Computed values

## La4ZnSi3 (Pmm2)
r²SCAN results
Drude plasma energy ħΩ_p: 1.99 eV
√⟨v_F²⟩: 2.85 ×10⁵ m/s
ρλ: 40.3 ×10⁻¹⁶ Ω m²
ω_p,min: 0.46 eV
largest intraband plasma frequency: 3.13 eV
ρλ along the most favorable axis: 17.8 ×10⁻¹⁶ Ω m²

## LaCo2Zn2 (C2/m)
r²SCAN results
Drude plasma energy ħΩ_p: 2.87 eV
√⟨v_F²⟩: 3.36 ×10⁵ m/s
ρλ: 21.5 ×10⁻¹⁶ Ω m²
ω_p,min: 2.29 eV
largest intraband plasma frequency: 3.28 eV
ρλ along the most favorable axis: 17.2 ×10⁻¹⁶ Ω m²

## PdRhO2 delafossite
r²SCAN results
Drude plasma energy ħΩ_p: 3.37 eV
√⟨v_F²⟩: 5.99 ×10⁵ m/s
ρλ: 25.9 ×10⁻¹⁶ Ω m²
ω_p,min: 0.24 eV
largest intraband plasma frequency: 4.13 eV
ρλ along the most favorable axis: 17.3 ×10⁻¹⁶ Ω m²

## Sc6CN2S3 (C2/m)
r²SCAN results
Drude plasma energy ħΩ_p: 4.00 eV
√⟨v_F²⟩: 5.53 ×10⁵ m/s
ρλ: 17.7 ×10⁻¹⁶ Ω m²
ω_p,min: 3.15 eV
largest intraband plasma frequency: 4.43 eV
ρλ along the most favorable axis: 14.9 ×10⁻¹⁶ Ω m²

## Y3Mg3Ir2Cu (P-62m)
r²SCAN results
Drude plasma energy ħΩ_p: 3.32 eV
√⟨v_F²⟩: 3.84 ×10⁵ m/s
ρλ: 19.4 ×10⁻¹⁶ Ω m²
ω_p,min: 2.72 eV
largest intraband plasma frequency: 4.27 eV
ρλ along the most favorable axis: 11.3 ×10⁻¹⁶ Ω m²

## Sr3Pd2In9 (Immm)
r²SCAN results
Drude plasma energy ħΩ_p: 3.42 eV
√⟨v_F²⟩: 5.79 ×10⁵ m/s
ρλ: 25.8 ×10⁻¹⁶ Ω m²
ω_p,min: 3.15 eV
largest intraband plasma frequency: 3.77 eV
ρλ along the most favorable axis: 22.1 ×10⁻¹⁶ Ω m²

## Ca6MgNi (R-3m)
r²SCAN results
Drude plasma energy ħΩ_p: 3.00 eV
√⟨v_F²⟩: 4.53 ×10⁵ m/s
ρλ: 26.3 ×10⁻¹⁶ Ω m²
ω_p,min: 2.87 eV
largest intraband plasma frequency: 3.26 eV
ρλ along the most favorable axis: 23.0 ×10⁻¹⁶ Ω m²

## Ba3Ir2Si4 (C2/m)
r²SCAN results
Drude plasma energy ħΩ_p: 2.69 eV
√⟨v_F²⟩: 3.11 ×10⁵ m/s
ρλ: 23.1 ×10⁻¹⁶ Ω m²
ω_p,min: 1.67 eV
largest intraband plasma frequency: 3.42 eV
ρλ along the most favorable axis: 15.7 ×10⁻¹⁶ Ω m²

## CaNiRh2C (P4/mmm)
r²SCAN results
Drude plasma energy ħΩ_p: 2.76 eV
√⟨v_F²⟩: 5.61 ×10⁵ m/s
ρλ: 40.3 ×10⁻¹⁶ Ω m²
ω_p,min: 2.25 eV
largest intraband plasma frequency: 2.99 eV
ρλ along the most favorable axis: 34.5 ×10⁻¹⁶ Ω m²

## La2Pd9Sn4 (P-3m1)
r²SCAN results
Drude plasma energy ħΩ_p: 4.13 eV
√⟨v_F²⟩: 5.18 ×10⁵ m/s
ρλ: 16.0 ×10⁻¹⁶ Ω m²
ω_p,min: 2.49 eV
largest intraband plasma frequency: 4.74 eV
ρλ along the most favorable axis: 12.5 ×10⁻¹⁶ Ω m²

## La8AgAl2 (Immm)
r²SCAN results
Drude plasma energy ħΩ_p: 2.44 eV
√⟨v_F²⟩: 2.46 ×10⁵ m/s
ρλ: 21.8 ×10⁻¹⁶ Ω m²
ω_p,min: 2.20 eV
largest intraband plasma frequency: 2.56 eV
ρλ along the most favorable axis: 20.2 ×10⁻¹⁶ Ω m²

## L12 ScPd3 (Pm-3m)
r²SCAN results
Drude plasma energy ħΩ_p: 4.72 eV
√⟨v_F²⟩: 4.69 ×10⁵ m/s
ρλ: 12.0 ×10⁻¹⁶ Ω m²

## EuGdH4 (P4/mmm)
r²SCAN results
Drude plasma energy ħΩ_p: 3.02 eV
√⟨v_F²⟩: 3.68 ×10⁵ m/s
ρλ: 20.8 ×10⁻¹⁶ Ω m²
ω_p,min: 2.98 eV
largest intraband plasma frequency: 3.09 eV
ρλ along the most favorable axis: 20.7 ×10⁻¹⁶ Ω m²

## Mg2IrGe2 (P4/mbm)
r²SCAN results
Drude plasma energy ħΩ_p: 3.83 eV
√⟨v_F²⟩: 8.09 ×10⁵ m/s
ρλ: 27.2 ×10⁻¹⁶ Ω m²
ω_p,min: 3.28 eV
largest intraband plasma frequency: 4.75 eV
ρλ along the most favorable axis: 18.1 ×10⁻¹⁶ Ω m²

## Cu2PdIn (F-43m)
r²SCAN results
Drude plasma energy ħΩ_p: 8.67 eV
√⟨v_F²⟩: 11.6 ×10⁵ m/s
ρλ: 7.59 ×10⁻¹⁶ Ω m²

## CaMgPd5P2 (P4/mmm)
r²SCAN results
Drude plasma energy ħΩ_p: 3.15 eV
√⟨v_F²⟩: 5.12 ×10⁵ m/s
ρλ: 28.7 ×10⁻¹⁶ Ω m²
ω_p,min: 3.06 eV
largest intraband plasma frequency: 3.31 eV
ρλ along the most favorable axis: 28.2 ×10⁻¹⁶ Ω m²